First-principles data

clean Si(001)-(2×1) surface, band of the bend of GeH bonded to three Si (2 modes per cell) at the reacting site after the step NH3(g) → NH2* + H* (at neighbouring atoms of two dimers in one row (bare Ge and bare Ge)), simulation cell of 2.4 nm² / rev-vdW-DF2 (remark: not checked against measurements; the product may have lower forms) / IIR per cell (E ⊥ surface): 0.2 km/mol
Si(001) with an overlayer of Si4O5N2, Si atom (bonded to 3 O at 1.59 to 1.73 Å and 1 N at 1.68 Å; 1.8 Å from the defect's centre; 1.4 Å into the amorphous Si4O5N2 from the interface) at an N vacancy (charge +1; 1.9 Å into the amorphous Si4O5N2 from the interface) in a stack / HSE06 (remark: one small model of the interface; atoms move off their sites) / IAO atomic charge of silicon in the electronic ground state: 1.72 e
gaseous Rh(acac)(cod), name: (acetylacetonato)(1,5-cyclooctadiene)rhodium / G0W0@ωB97X-D3(BJ)//ωB97X-D3(BJ) (remark: not checked against measurements) / vertical ionization energy from occupied level 19 (counted from the HOMO, degenerate levels as one): 14.1 eV / vertical ionization energy from occupied level 20 (counted from the HOMO, degenerate levels as one): 14.3 eV / vertical ionization energy from occupied level 21 (counted from the HOMO, degenerate levels as one): 14.7 eV / vertical ionization energy from occupied level 22 (counted from the HOMO, degenerate levels as one): 15.0 eV / vertical ionization energy from occupied level 23 (counted from the HOMO, degenerate levels as one): 15.4 eV / vertical ionization energy from occupied level 24 (counted from the HOMO, degenerate levels as one): 15.8 eV
c-BN, S-on-N substitution neighboring a S-on-N substitution (SN–SN), lowest-energy structure taken separately for each charge / r2SCAN (remark: the pair may not be bound; not checked against measurements) / P_min (q = +2, EF at VBM), lowest principal value of the elastic dipole tensor Pij (P > 0 for expansion): 45.1 eV / intermediate principal value of the elastic dipole tensor (positive = expansive) for charge state +2, Fermi level at the VBM: 47.2 eV / P1 in the +2 charge state for EF = Ev (elastic dipole principal values ordered P1 ≥ P2 ≥ P3, positive for dilatation of the crystal): 48.1 eV
amorphous In-Ga-O with In:Ga = 1:1, O atom (bonded to 1 In and 2 Ga; 2.65 Å from the defect) at an O vacancy holding one H (charge +1; as H on metal; the missing O was bonded to 1 In and 2 Ga; nearest metals Ga at 1.9 Å, Ga at 1.9 Å, In at 2.4 Å, In at 3.4 Å and Ga at 3.5 Å) / r2SCAN (remark: such values missed their lab check; a learned potential made the glass) / electric quadrupole coupling constant C_Q of the O-17 nucleus: 5.55 MHz / electric-field-gradient (EFG) asymmetry η: 0.38
Ru(chd)(CO)2* -> Ru(CO)2* + chd* on ruthenium(0001), chd: 1,3-cyclohexadiene / harmonic transition-state theory on rev-vdW-DF2 (remark: this method missed its lab check on barriers; a ligand is bound by another atom than usual; DFT didn't follow the whole path; the saddle is mainly another motion than the bond's breaking) / log10(k_rev/s⁻¹) at 300 °C, per site at unit coverages: 0.7
bare β-Si3N4(0001), O atom (in C3H7O; bonded to C, and to Si of the surface) of reacted iPrOH (split into C3H7O (on Si) and H (on N)), coverage 0.67 per nm² / PBEsol ΔSCF on r²SCAN+rVV10 geometries (remark: its lab check passed, but had no case like this; the surface is metastable, as it has a lower form; other products may be lower) / O 1s binding energy (referenced to the vacuum level of the adsorbate-free surface, calibrated to one measured line): 537.10 eV
C (space group Fd-3m, No. 227), C self-interstitial neighboring B on a lattice site (C_i–B_C), lowest-energy structure taken separately for each charge / HSE06 (remark: the spin is unsure) / relaxation volume ΔV_rel of the -1 charge state, Fermi energy at the valence band edge: 12.4 Å³ / relaxation volume of the defect with charge -1, electron chemical potential at the CBM: 11.5 Å³ / lowest (most negative or least positive) strain derivative of the formation energy among defect orientations, (001) biaxial tension, charge state -1, Fermi level at the valence band maximum: -821 meV/% / largest (most positive) strain derivative of the formation energy among defect orientations, (001) biaxial tension, charge state -1, Fermi level at the valence band maximum: -274 meV/% / strain derivative of the defect formation energy for uniaxial stress along [110] (tensile strain positive), charge state -1, EF at the VBM, minimum over defect orientations: -421 meV/% / maximum strain derivative of the defect formation energy over orientations, uniaxial tension along [110], charge state -1, Fermi level at the VBM: -133 meV/%
O vacancy near the interface of monoclinic-phase ZrO2(001) on an amorphous SiO2 layer, interface 2, depth 3.5 Å into a-SiO2, 2 silicon neighbors / TASK (remark: one site in one model; a nearby site is lower; a lower state of another sort isn't counted; includes a wider rearrangement of the stack; the same calculation in HSE06 missed its lab check) / +2/0 transition energy with respect to the valence-band top of monoclinic ZrO2: 1.62 eV
C_Hf near the a-HfO2/a-SiO2 interface, interface 2, depth 0.1 Å into a-SiO2, 7 oxygen neighbors / TASK (remark: one site in one model; a metastable level in HSE06; includes a wider rearrangement of the stack; not converged with the cell's size; the same calculation in HSE06 missed its lab check) / thermodynamic transition level ε(+1/0) relative to the valence band maximum of amorphous HfO2: 0.01 eV / thermodynamic transition level ε(0/-1) relative to the valence band maximum of amorphous HfO2: 4.44 eV / thermodynamic transition level ε(-1/-2) relative to the valence band maximum of amorphous HfO2: 2.19 eV / thermodynamic transition level ε(-2/-3) relative to the valence band maximum of amorphous HfO2: 4.98 eV / thermodynamic transition level ε(-3/-4) relative to the valence band maximum of amorphous HfO2: 3.81 eV
interstitial H near the interface between nitrided SiO2 and the polar faces of 4H-SiC, defect 0.2 Å deep in amorphous SiO2 from interface no. 2, nitridated SiO2 on the C face of (000-1) 4H-SiC, bonding to 1 N at net charge +1 and 1 C at -1 / r2SCAN (remark: one site in one model; includes a wider rearrangement of the stack; its rebonding leaves an atom further out short of a bond; the same calculation in HSE06 missed its lab check) / thermodynamic transition level ε(+1/-1) relative to the 4H-SiC valence band maximum: 1.11 eV
cleavage of the Si-N bond in Si(NH2)2(OH)-N(SiH3)2 (Si3N4 cluster model) by aqueous HF in the presence of H3PO4, 3 more waters included explicitly, 1 mol dm⁻³ etchant with its components already associated, proceeds associatively / LC-ωPBE-D3(BJ)/SMD//B3LYP-D4 (remark: this method missed its lab check; probably overstates the barrier, as another protonated group would leave first; ωB97M-V's Si-N barriers are far below those from measured etch rates) / largest free energy barrier at 25 °C measured from the reactants or any preceding minimum: 49.6 kJ/mol / log10 of the pseudo-first-order Eyring rate constant per bond in s⁻¹ at 25 °C and 1 mol/L preassociated etchant: 4.1
ZrHfO4 (space group Pc, No. 7), Y-on-Hf substitution neighboring a La-on-Zr substitution (YHf–LaZr), polar orthorhombic phase, Hf and Zr in alternate (001) planes, charge 0, atom: O with 1 Hf at 2.06 Å, 1 Zr at 2.15 Å, 1 La at 2.27 Å and 1 Y at 2.29 Å, 2.3 Å from the defect / r²SCAN ΔSCF (remark: such values missed their lab check) / O 1s core-level shift relative to the same site in the perfect crystal: -0.38 eV / O 1s BE shift referenced to the mean over O sites in the pristine host: -0.16 eV / initial-state O 1s binding-energy shift with respect to the corresponding site in the pristine crystal: -0.43 eV / screening contribution to the O 1s binding-energy shift with respect to the corresponding site in the pristine crystal: 0.05 eV
the third intermediate in the aqueous cleavage of the Si-O bond of SiF3-OSiH3 (a cluster model of SiO2) by acetic acid, 3 further explicit waters, etchant at 1 mol/L, associative path; at this point: adduct / ωB97M-V/SMD//B3LYP-D4 / Si-O Wiberg bond order (bond to the leaving group): 0.39 / IAO charge on the central Si atom: 1.95 e / IAO partial charge of the leaving oxygen atom: -0.84 e
the reaction Ta(CH3)3Cl2* → Ta(CH3)2Cl2* + CH3* on Si-terminated TaSi2(10-12) precovered with 6.5 I per nm², 1.53 nm² cell / harmonic transition-state theory on optB88-vdW//rev-vdW-DF2 (remark: the same calculation in rev-vdW-DF2 missed its lab check on clean surfaces' barriers; the surface itself rearranges; an adsorbed state may be short-lived; the layer rearranges into a higher form than its reference, and a lower one may exist; the search may have missed a lower arrangement of the layer; only an estimate, as no saddle converged; may be too fast, as any rise to the separated fragments isn't counted) / log10(k1/s⁻¹), forward step, T = 200 °C: -10.2 / log10(k1/s⁻¹), forward step, T = 300 °C: -6.7 / log10(k1/s⁻¹), forward step, T = 400 °C: -4.2
amorphous multicomponent oxide with In, Ga and Zn cations in a mole ratio of 3:1:2, O atom (neighbours Ga at 1.85 Å (which has 4 O), Zn at 1.95 Å (5 O), Zn at 2.08 Å (5 O), Zn at 2.43 Å (4 O); 2.82 Å from the defect) at an O vacancy holding two H (charge 0; as two H on metals; the missing O was bonded to 2 In, 1 Ga and 1 Zn; nearest metals In at 2.0 Å, In at 2.2 Å, Ga at 2.3 Å, Zn at 2.8 Å and Ga at 3.3 Å) / HSE06 on r²SCAN geometries (remark: such values missed their lab check; a learned potential made the glass; includes a lasting rearrangement of the glass; the sign means little, as η is near 1) / electric quadrupole coupling constant C_Q of the O-17 nucleus: -3.51 MHz / electric-field-gradient (EFG) asymmetry η: 0.94
α-quartz SiO2 (space group P3221, No. 154), Cd-on-Si substitution (CdSi), charge -1, spin 1/2, about C1 symmetry, nucleus: Si with 4 O at 1.60 to 1.62 Å, 3.51 Å from the atom with the most spin / HSE06 (remark: the isotropic part lacks core polarization) / isotropic hyperfine constant a(²⁹Si): 2.04 MHz / ²⁹Si anisotropic HFCC A_aniso (A∥ = A_iso + 2A_aniso): -0.40 MHz
amorphous In-Zn-O with In:Zn = 5:1, O atom (bonded to 3 In and 1 Zn; 3.36 Å from the defect) at an O vacancy (charge +2; the missing O was bonded to 3 In; nearest metals In at 1.9 Å, In at 2.0 Å, In at 2.2 Å, In at 3.7 Å and In at 3.9 Å) / LAK on r²SCAN geometries (remark: such values missed their lab check; a learned potential made the glass) / electric quadrupole coupling constant C_Q of the O-17 nucleus: -2.36 MHz
amorphous Ga-Zn oxide (Ga:Zn = 1:1), O atom (bonded to 2 Ga and 2 Zn at 1.89 to 2.13 Å), defect-free, quenched sample 6 / r²SCAN with semicore states (remark: such values missed their lab check; a learned potential made the glass) / electric quadrupole coupling constant C_Q of the O-17 nucleus: 2.61 MHz
unsupported (001) nanosheet comprising 6 cationic layers of orthorhombic Pca21-ZrO2, polarization along c, 1×2 cell, OH⁻-capped positive face and H⁺-capped negative face with 2 of each per cell, 1 Al replacing Zr and 1 F replacing O per 53 Å² cell, dopants at the film center / r²SCAN on r²SCAN+rVV10 geometries (remark: not checked against measurements; includes a rearrangement of a face) / E_sol(Al) per Al, corundum and HF absorbed, monoclinic ZrO2 and H2O expelled: -0.315 eV per Al
InGaZnO4 (amorphous, low density, 4.75 g/cm³), O atom (bonded to 1 In and 2 Zn; 3.27 Å from the defect) at an O vacancy with one H 4.3 Å away (charge +1; as H on metal; the missing O was bonded to 2 In and 1 Ga; the metals nearest to the vacant site are Ga at 1.9 Å, In at 2.4 Å, In at 2.9 Å, Zn at 3.3 Å and Zn at 4.0 Å) / HSE06 on r²SCAN geometries (remark: such values missed their lab check; a learned potential made the glass) / electric quadrupole coupling constant C_Q of the O-17 nucleus: 5.98 MHz
m-ZrO2, Ge-on-Zr substitution neighboring a C-on-O substitution (GeZr–CO), defect charge +1, S = 1/2, O position (4 × Zr, d_avg = 2.21 Å), ~C1 point symmetry / DD-PBE0 on HSE06 geometries (remark: this charge is never the stable one) / total net spin on carbon atoms: 0.72 electrons / total net spin on germanium atoms: 0.01 electrons / total net spin on oxygen atoms: 0.22 electrons / total net spin on zirconium atoms: 0.05 electrons
gaseous MgCp(OtBu), name: (tert-butoxo)(cyclopentadienyl)magnesium / G0W0@ωB97X-D3(BJ)//ωB97X-D3(BJ) (remark: not checked against measurements) / vertical ionization energy from occupied level 2 (counted from the HOMO, degenerate levels as one): 9.3 eV / vertical ionization energy from occupied level 3 (counted from the HOMO, degenerate levels as one): 11.9 eV / vertical ionization energy from occupied level 4 (counted from the HOMO, degenerate levels as one): 12.7 eV / vertical ionization energy from occupied level 5 (counted from the HOMO, degenerate levels as one): 12.7 eV / vertical ionization energy from occupied level 6 (counted from the HOMO, degenerate levels as one): 13.3 eV / vertical ionization energy from occupied level 7 (counted from the HOMO, degenerate levels as one): 13.6 eV
the reaction MoCl4* → MoCl3* + Cl* on Mo/Si-terminated tetragonal MoSi2(110) / harmonic transition-state theory on RPBE//rev-vdW-DF2 / log10(k1/s⁻¹), forward step, T = 200 °C: 7.2 / log10(k1/s⁻¹), forward step, T = 300 °C: 8.3 / log10(k1/s⁻¹), forward step, T = 400 °C: 9.0 / log10(k_rev/s⁻¹) at 300 °C, per site at unit coverages: 8.9 / log10 of the probability of reaction per surface impingement from the gas at 300 °C: 0.0